Simulation summary

am-InGaZnO$_{4}$, In atom (neighbours O at 2.04, 2.17, 2.18, 2.25, 2.32 and 2.56 Å; nearest metal Zn at 3.12 Å; 5.46 Å from the defect) at an O vacancy (charge +1; the missing O was bonded to 1 Ga and 2 Zn; nearest metals Ga at 1.7 Å, Zn at 2.1 Å, Zn at 2.4 Å, Ga at 3.2 Å and Ga at 3.4 Å); HSE06 on r2SCAN geometries (remark: a learned potential made the glass; it may ionize in a larger cell; this form is never the stable one in HSE06); s-orbital spin population in the atom's PAW sphere: 0.002 electrons; p-orbital spin population in the atom's PAW sphere: 0.001 electrons; d component of the site-projected spin magnetisation (PAW sphere): 0.000 electrons
amorphous In-Ga-Zn oxide (In:Ga:Zn = 1:1:4), Zn atom (neighbours O at 1.90, 1.95, 2.02 and 2.41 Å; nearest metal Zn at 2.74 Å; 3.15 Å from the defect) at an O vacancy holding one H (charge 0; as H on metal; the missing O was bonded to 4 Zn; nearest metals Zn at 1.5 Å, Zn at 2.3 Å, Zn at 2.9 Å, Zn at 3.1 Å and Zn at 3.2 Å); HSE06 on r2SCAN geometries (remark: a learned potential made the glass; it may ionize in a larger cell; this form is never the stable one in HSE06); s-orbital spin population in the atom's PAW sphere: 0.009 electrons; p-orbital spin population in the atom's PAW sphere: 0.007 electrons; d component of the site-projected spin magnetisation (PAW sphere): 0.012 electrons
amorphous mixed oxide of indium, gallium and zinc in the atomic proportions 1:2:1, In atom (neighbours O at 2.08, 2.13, 2.14, 2.18 and 2.20 Å; H at 2.09 Å; nearest metal Ga at 2.91 Å; 2.09 Å from the defect) at an O vacancy holding two H (charge +1; as H2; the missing O was bonded to 2 In, 1 Ga and 1 Zn; nearest metals Zn at 2.3 Å, In at 2.3 Å, In at 2.5 Å, Ga at 2.5 Å and In at 3.3 Å); HSE06 on r2SCAN geometries (remark: a learned potential made the glass; this form is never the stable one in HSE06); s-orbital spin population in the atom's PAW sphere: 0.016 electrons; p-orbital spin population in the atom's PAW sphere: 0.025 electrons; d component of the site-projected spin magnetisation (PAW sphere): 0.011 electrons
amorphous mixed oxide of indium, gallium and zinc in the atomic proportions 1:1:2, In atom (neighbours O at 2.02, 2.05, 2.12 and 2.15 Å; nearest metal Zn at 3.14 Å; 3.97 Å from the defect) at an O vacancy holding one H (charge 0; as H on metal; the missing O was bonded to 2 Ga and 1 Zn; nearest metals Ga at 1.9 Å, Zn at 2.5 Å, Ga at 2.7 Å, Zn at 3.1 Å and Zn at 3.2 Å); LAK on r2SCAN geometries (remark: a learned potential made the glass; this form is never the stable one in HSE06); s-orbital spin population in the atom's PAW sphere: 0.001 electrons; p-orbital spin population in the atom's PAW sphere: 0.001 electrons; d component of the site-projected spin magnetisation (PAW sphere): 0.000 electrons
amorphous ternary oxide containing indium and zinc in a mole ratio of 1 to 3, O atom (neighbours Zn at 2.06 Å (which has 4 O), In at 2.11 Å (5 O), In at 2.25 Å (6 O), In at 2.33 Å (6 O), Zn at 2.50 Å (5 O); H at 2.30 Å; 2.3 Å from the defect) at interstitial H (charge 0; as H on metal; nearest metals Zn at 1.7 Å, Zn at 1.8 Å, Zn at 2.8 Å, Zn at 2.9 Å and In at 2.9 Å); r²SCAN (remark: a learned potential made the glass; the structure isn't a minimum in HSE06; this form is never the stable one in HSE06); s-orbital spin population in the atom's PAW sphere: 0.005 electrons; p-orbital spin population in the atom's PAW sphere: 0.090 electrons